First-principles data

MgOBr (C2/m) was studied in rSCAN (remark: doubtful: it includes the strain energy of another functional's geometry), where its enthalpy of formation equals -1.72 eV/atom.

Within LAK, BaLa3 (P4/mmm) (remark: doubtful: it includes the strain energy of another functional's geometry) is found to have an enthalpy of formation of 0.12 eV/atom.

NaLiZnGeSe4 (Pc) was studied in PET-MAD-S 1.6 (machine-learned potential), where its elastic-constant Debye temperature TD equals 195.6 K.

Within r²SCAN+D3(BJ), Ca2AsPS6 (R3) is found to have an average volume per atom of 24.2 Å3/atom.

Within DFT-PBEsol, YNiHgGe2 (I-4m2) ((001)-plane biaxial strain: +1.5%) is found to have an average volume per atom of 18.4 Å3/atom.

Within DFT-HSE06, TaPtRhZn (I-4m2) is found to have a mean density of states in a window of roughly ±0.2 eV centred on EF of 0.106 states/eV per atom.

Ag2CdGeS3Se (Cm) was studied in HSE12s, where its compression modulus equals 55 GPa.

ZrWAlC (P-3m1) was studied in DFT-PBEsol, where its compression modulus equals 170 GPa.

Within DFT-HSE06, Ca4MgTe2S3 (Imm2) is found to have an average distance from Te to its 6 nearest neighbors of 3.039 Å.

Within DFT-PBEsol, Ba2SrMn2O8 (R-3m) ((0001)-plane biaxial strain: +0.75%) is found to have a lowest ω_opt(Γ) (< 0 if imaginary) of -59.36 cm⁻¹.

Ba3GaO (Pm-3m) was studied in DFT-HSE06, where its νH equals 0.305, its longitudinal wave velocity of the polycrystalline aggregate equals 3.256 km/s, its polycrystalline shear wave velocity equals 1.725 km/s and its elastic-constant Debye temperature TD equals 180.4 K.

SrPtTeO6 (P312) was studied in DFT-PBEsol, where its elastic-constant Debye temperature TD equals 363.1 K.

Pt2IrCu3 (P4/mmm) was studied in DFT-PBEsol, where its bulk resistivity at room temperature equals 14.8 micro-ohm cm.

Within r²SCAN+D3(BJ), ordered RbK0.5Na0.5PtC2 (Cm) (remark: doubtful: it includes the strain energy of another functional's geometry) is found to have an enthalpy of formation of -0.14 eV/atom.

Rh5Pb (R32) was studied in MACE-MPA-0 (machine-learned potential), where its compression modulus equals 197 GPa.

Within DFT-PBEsol, Al2B3As3Sb2 (Imm2) (at 8 GPa) (remark: without LO-TO splitting) is found to have a highest Γ-point phonon frequency of 645 cm⁻¹.